Computed values

the aqueous cleavage of the Si-B bond of SiF3-BH3⁻ (a cluster model of boron-doped silicon) by HF (3 further explicit waters, etchant at 1 mol/L, associative path) was studied in r²SCAN-D4/SMD//B3LYP-D4 (remark: this method missed its lab check; in ωB97M-V/SMD it lies below a neighboring minimum, so is no barrier from that side), where its Gibbs energy of the first transition state relative to the separated reactants (Si-F forms and H transfer, 25 °C) equals 70.1 kJ/mol.
Within ωB97M-V/SMD//B3LYP-D4, the aqueous cleavage of the B-O bond of B(OH)F-OSi(OH)3 (a cluster model of borosilicate glass) by F⁻ with NH4⁺ (3 further explicit waters, etchant at 1 mol/L, its parts already together, associative path) (remark: this method missed its lab check; in ωB97M-V/SMD it lies below a neighboring minimum, so is no barrier from that side) is found to have a Gibbs energy of the first transition state relative to the separated reactants (B-F forms, 25 °C) of 9.3 kJ/mol and a Gibbs energy of the second transition state relative to the separated reactants (H transfer, 25 °C) of 29.8 kJ/mol.
the aqueous oxidation of the Si-Sn bond of SiH2(OH)-SnH3 (a cluster model of SiGeSn) by H2O2 (3 further explicit waters, etchant at 1 mol/L, multistep oxidation) was studied in LC-ωPBE-D3(BJ)/SMD//B3LYP-D4 (remark: this method missed its lab check; in ωB97M-V/SMD it lies below a neighboring minimum, so is no barrier from that side), where its Gibbs energy of the first transition state relative to the separated reactants (Si-O forms and 2 H transfers, 25 °C) equals 70.6 kJ/mol and its Gibbs energy of the second transition state relative to the separated reactants (2 H transfers, 25 °C) equals 70.0 kJ/mol.
Within PBE0-D3(BJ)/SMD//B3LYP-D4, Ti–O bond cleavage in Ti(OH)₃-OTi(OH)₃ (a cluster model of TiO₂) by HF in aqueous solution (1 further explicit water, etchant at 1 M, pathway in which the metal is attacked first by the new group) (remark: this method missed its lab check; in ωB97M-V/SMD it lies below a neighboring minimum, so is no barrier from that side; includes the metal's uptake of water; the metal may hold too few waters; forms with a further bridge, which can be much lower, were left out) is found to have a Gibbs energy of the first transition state relative to the separated reactants (Ti-F forms and H transfer, 25 °C) of 18.3 kJ/mol.
Within LC-ωPBE-D3(BJ)/SMD//B3LYP-D4, the aqueous oxidation of the Si-Si bond of Si(SiH3)(OH)2-SiH3 (a cluster model of silicon) by H2O2 (2 further explicit waters, etchant at 1 mol/L, multistep oxidation) (remark: this method missed its lab check; in ωB97M-V/SMD it lies below a neighboring minimum, so is no barrier from that side) is found to have a Gibbs energy of the first transition state relative to the separated reactants (Si-O forms and 2 H transfers, 25 °C) of 80.0 kJ/mol and a Gibbs energy of the second transition state relative to the separated reactants (H transfer, 25 °C) of 77.7 kJ/mol.
Ge-Si bond breaking by OH⁻(aq) in SiGe modeled as a GeH₂(SiH₃)-SiH₃ cluster (1 M etchant, no further explicit water, direct path not via an adduct) was studied in LC-ωPBE-D3(BJ)/SMD//B3LYP-D4 (remark: this method missed its lab check; no saddle was found, so a constrained structure stands in for it; with so few waters the separated reactants lie too high, so the etchant seems too reactive), where its Gibbs energy of the first transition state relative to the separated reactants (Ge-O forms and Ge-Si breaks, 25 °C) equals 85.0 kJ/mol.
the reaction of Ge(OH)–OGeOH (model compound for GeO) with HF and the H₃O⁺ ion that cleaves the Ge–O linkage in water (explicit solvation by 3 extra waters, 1 molar etchant in preassociated form, associative channel) was studied in r²SCAN-D4/SMD//B3LYP-D4 (remark: this method missed its lab check; no saddle was found, so a constrained structure stands in for it), where its Gibbs energy of the first transition state relative to the separated reactants (Ge-O forms, 25 °C) equals 19.5 kJ/mol.
Within ωB97M-V/SMD//B3LYP-D4, Ge–O bond cleavage in Ge(OH)-OGeOH (a cluster model of GeO) by HCl in aqueous solution (explicit solvation by 3 extra waters, 1 molar etchant in preassociated form, associative channel) (remark: this method missed its lab check; no saddle was found, so a constrained structure stands in for it) is found to have a Gibbs energy of the first transition state relative to the separated reactants (Ge-O forms, 25 °C) of 13.0 kJ/mol.
Within LC-ωPBE-D3(BJ)/SMD//B3LYP-D4, Si-C bond rupture in the SiF₃-CH₂Cl model cluster by HF₂⁻(aq), representing a pristine or plasma-processed low-k film (associative attack at 1 molar etchant, with 3 more water molecules included explicitly) (remark: this method missed its lab check; no saddle was found, so a constrained structure stands in for it) is found to have a Gibbs energy of the first transition state relative to the separated reactants (Si-F forms, 25 °C) of 31.9 kJ/mol.